[LAK ΔSCF on r2SCAN geometries] amorphous HfO2 layer between (001)-oriented TiN electrodes with an additional 5.2 oxygen atoms per square nanometre, Hf atom (bonded to 7 O at 2.07 to 2.36 Å; 2.9 Å from the defect's centre; 2.7 Å into the amorphous HfO2 from the electrode's outer plane) at O on N's site (in the electrode's outer plane) in a stack (remark: atoms' shifts narrowly missed their lab check; one small model of the interface; the stack has a lower, rebuilt form; the shift's zero is unsure by a few tenths of an eV; the frozen core made Hf's shifts 21% too large in test molecules): Hf 4f XPS chemical shift from the mean binding energy 3–5.5 Å from the metal electrode in defect-free amorphous HfO2 = 0.32 eV